Task: estimate the r²SCAN result for Al<sub>3</sub>InP<sub>2</sub>Sb<sub>2</sub> in #160 (biaxial ε<sub>∥</sub> = +0.5%, (0001) plane).
Answer: lowest zone-center optical phonon frequency (negative if imaginary) 45.14 cm⁻¹

Q: What does HSE give for Ag<sub>3</sub>Fe<sub>3</sub>O<sub>4</sub> in #166 (remark: not the ground state)?
A: The volume is 17.1 Å³ per atom.

Q: What does DFT-LDA give for PtPd in P63/mmc?
A: The calculated bandgap energy is 0.00 eV.

Task: estimate the HSEsol result for Ti<sub>4</sub>CdZnO<sub>10</sub> in #38 (remark: doubtful).
Answer: CBM effective mass 1.41 m_0

Q: What does DD-RSH-CAM give for 4H-ZnS in #186 (P = 5 GPa)?
A: The calculated bandgap energy is 4.22 eV.
Experiment gives ZnS (4H, P63mc) at ambient pressure a band gap of 3.85 eV.

Q: What does HSE give for Cu<sub>4</sub>ZnNb in #216 (remark: without LO-TO splitting)?
A: The highest Γ-point phonon frequency is 356 cm⁻¹.

Q: What does HSE give for WMo<sub>2</sub>B<sub>6</sub> in #166 (remark: doubtful: the cells may differ in a second way, such as a distortion that only some of them made, so their differences needn't come from the stated change)?
A: The highest phonon frequency at q = 0 for the cell used in the calculation is 903.2 cm⁻¹.

Q: What does PET-OMat-S (machine-learned potential) give for stannite-type SnMnCu<sub>2</sub>S<sub>4</sub> (remark: without LO-TO splitting)?
A: The highest Γ-point phonon frequency is 317 cm⁻¹.